HSE06 gives YbAu3B2 [P6/mmm, no. 191] a density of states within about 0.2 eV of the Fermi energy of 0.360 states/eV per atom.